DFT results

Within CCSD(T)//PBE0-D3(BJ), the gas-phase reaction In(iPr)3 → InH(iPr)2 + propene (remark: not checked against measurements) is found to have a reaction enthalpy at 298 K of 82.3 kJ mol⁻¹. Within r²SCAN-D4//PBE0-D3(BJ), the gas-phase reaction TiCp2Cl2 + H2O → TiCp2Cl(OH) + HCl (remark: not checked against measurements) is found to have a reaction enthalpy at 298 K of 37.8 kJ mol⁻¹. the gas-phase reaction MoO2I → MoO2 + I was studied in ωB97M-V//PBE0-D3(BJ) (remark: not checked against measurements), where its reaction enthalpy at 298 K equals 294.0 kJ mol⁻¹. Within r²SCAN-D4//PBE0-D3(BJ), the gas-phase reaction ZnCl(OMe) → ZnHCl + HCHO (remark: not checked against measurements) is found to have a reaction enthalpy at 298 K of 105.1 kJ mol⁻¹. the formation of MoO(CH3O)(OH)Cl2 from MoO2Cl2 and CH3OH via gas-phase addition was studied in ωB97M-V//ωB97X-D3(BJ) (remark: not checked against measurements), where its enthalpy of reaction at 298 K equals -25.7 kJ mol⁻¹, its Gibbs free energy of reaction at 100 °C and 1 bar equals 35.6 kJ mol⁻¹, its Gibbs free energy of reaction at 200 °C and 1 bar equals 52.4 kJ mol⁻¹, its Gibbs free energy of reaction at 300 °C and 1 bar equals 68.9 kJ mol⁻¹ and its Gibbs free energy of reaction at 400 °C and 1 bar equals 85.3 kJ mol⁻¹. Within PW6B95-D3(BJ)//ωB97X-D3(BJ), the NiH(tmeda)Cl + BH2Cl product channel of the gas-phase Ni(tmeda)Cl2 + BH3 reaction (tmeda: tetramethylethylenediamine) (remark: not checked against measurements; a ground state's spin is unsure) is found to have an enthalpy of reaction at 298 K of 69.7 kJ mol⁻¹. Within ωB97M(2)//PBE0-D3(BJ), the gas-phase reaction Mg(EtCp)2 + HF → Mg(EtCp)F + EtCpH (remark: not checked against measurements) is found to have a reaction enthalpy at 298 K of -26.2 kJ mol⁻¹. Within rev-vdW-DF2//PBE0-D3(BJ), the gas-phase reaction Mo(C6H6)(CO)3 → Mo(C6H6)(CO)2 + CO (remark: the same calculation in ωB97M-V missed its lab check) is found to have a reaction enthalpy at 298 K of 235.2 kJ mol⁻¹.